Computed values

| Formula | Space group | Case | Functional | Remark | Result |
|---|---|---|---|---|---|
| bare Cu(111) vs. a-HfO₂ (6.7 OH/nm²) | - | initial uptake of HfCl4 with no inhibitor, precursor at 10 Pa | transition-state theory on rev-vdW-DF2//r²SCAN+rVV10 (no better than guessing on published processes) | this method missed its lab check on sticking probabilities; first steps on ideal surfaces, not a film's selectivity; one patch of a glass that a learned potential made; the limits are for a further step that takes 1 s or no time; this approach missed its lab check on selectivity; uptake on HfO2 may be too high | lower limit of log10 of the uptake rate on Cu(111) over that on HfO2 (150 °C) -8.8; lower limit of log10 of the uptake rate on Cu(111) over that on HfO2 (250 °C) -10.2; lower limit of log10 of the uptake rate on Cu(111) over that on HfO2 (350 °C) -11.1; upper limit of log10 of the uptake rate on Cu(111) over that on HfO2 (150 °C) 0.0; upper limit of log10 of the uptake rate on Cu(111) over that on HfO2 (250 °C) 0.0; upper limit of log10 of the uptake rate on Cu(111) over that on HfO2 (350 °C) -0.1 |
| clean β-Si₃N₄(0001) slab | - | O atom (bonded to C, and to Si of the surface) of intact adsorbed CO, coverage 0.67 per nm² | r²SCAN ΔSCF on r²SCAN+rVV10 geometries | not checked against measurements; the surface is metastable, as it has a lower form; less sure, as electrons probably drifted into a level that the hole pulls down | core-level O 1s binding-energy shift (relative to O bonded to C in gaseous CO) -4.13 eV; final-state (screening) part of the O 1s shift (relative to O bonded to C in gaseous CO) -3.69 eV |
| reaction MoCp2(NH)* → MoCp(NH)* + (Cp)* on Mo/N-terminated β-Mo2N(001) | - | - | harmonic transition-state theory on RPBE//rev-vdW-DF2 | the program warned about an electronic state; the barrier may be far too high, as the path may not begin at the reactant's lowest pose | log10 of the forward rate constant in s⁻¹ (200 °C) 7.8; log10 of the forward rate constant in s⁻¹ (300 °C) 8.9; log10 of the forward rate constant in s⁻¹ (400 °C) 9.7 |
| Bi₂Pd₂Ba | P2₁/m | r2SCAN structure, axes b < a < c | r2SCAN meta-GGA | without dispersion, so weakly bound layers or chains may lie too far apart | product ρλ of resistivity and mean free path (constant mean free path, from the conductivity's mean over directions) 18.7 ×10⁻¹⁶ Ω m² |
| H-terminated Si(100)-(2×1) (one H per dimer atom) | - | etch step (*Si)2(*SiH)SiBr + HF(g) → (*Si)2SiBrF + *SiH2 (HF breaking the Si-Si dimer bond), 1.18 nm² cell | transition-state theory on r²SCAN+rVV10 | this method missed its lab check on barriers | log10 of the rate of crossing the barrier in s⁻¹ (from the gas at 1 Torr, per free site, 25 °C) -18.7; log10 of the rate of crossing the barrier in s⁻¹ (from the gas at 1 Torr, per free site, 250 °C) -9.4; log10 of the rate of crossing the barrier in s⁻¹ (from the gas at 1 Torr, per free site, 600 °C) -4.2; log10 of the rate constant of crossing the barrier in s⁻¹ (from the adsorbed state, 25 °C) -14.8; log10 of the rate constant of crossing the barrier in s⁻¹ (from the adsorbed state, 250 °C) -3.1; log10 of the rate constant of crossing the barrier in s⁻¹ (from the adsorbed state, 600 °C) 3.1 |
| aqueous conversion of [Cr(HPO4)(H2O)5]⁺ (octahedral, quartet, ligand bound by 1 phosphoryl O, protonated at phosphoryl O) to [Cr(H2PO4)(OH)(H2O)4]⁺ (octahedral, quartet, ligand bound by 1 phosphoryl O, protonated at phosphoryl O ×2) | - | balanced by liquid water; ligand, in any protonation state: phosphate | r²SCAN-D4/SMD//B3LYP-D4 with no outer waters | not checked against measurements | standard Gibbs energy change at 25 °C -2.5 kJ/mol |
| isolated system of one neutral lutetium atom and one neutral tungsten atom | - | lowest electronic state found | scalar-relativistic r²SCAN | - | energy of the next electron configuration found above the lowest (0.4 Å apart) 0.12 eV; energy of the next electron configuration found above the lowest (0.45 Å apart) 0.37 eV; energy of the next electron configuration found above the lowest (0.5 Å apart) 0.40 eV; energy of the next electron configuration found above the lowest (0.8 Å apart) 0.37 eV; energy of the next electron configuration found above the lowest (1.2 Å apart) 0.91 eV; energy of the next electron configuration found above the lowest (1.3 Å apart) 0.14 eV |
| the gas-phase reaction HfCpCl3 + cyclo[OSiH2OSiH2OSiH2OSiH2] → Hf(OSiH2OSiH2OSiH2OSiH2Cl)CpCl2 | - | second reactant: a molecular model of a siloxane ring of four Si; surface modeled: silica | ωB97X-D3(BJ) | - | Hirshfeld charge on the Hf in the product 0.64 e; Hirshfeld charge on the Si at the reaction site in the product 0.43 e |